Computed values

monoclinic CoAu5In4 (space group Cm)
functional: GGA-PBEsol
separation of the closest pair of atoms: 2.610 Å

monoclinic ZrTiN (space group C2/m)
functional: r2SCAN meta-GGA
separation of the closest pair of atoms: 2.075 Å

monoclinic BaAgInP2 (space group C2/m)
functional: HSE06 hybrid DFT
separation of the closest pair of atoms: 2.524 Å

wolframite-type NiWO4
functional: GGA-PBEsol
remark: not the ground state
separation of the closest pair of atoms: 1.814 Å

monoclinic Sr2NiGe2 (space group C2/m)
functional: r2SCAN meta-GGA
separation of the closest pair of atoms: 2.418 Å

monoclinic Sr2AuIn3 (space group Cm)
functional: r2SCAN meta-GGA
separation of the closest pair of atoms: 2.824 Å

monoclinic ordered La2Br2.5Cl0.5 (space group C2/m)
functional: r2SCAN meta-GGA
separation of the closest pair of atoms: 2.794 Å

CaZnAs (space group C2/m)
functional: r2SCAN meta-GGA
separation of the closest pair of atoms: 2.536 Å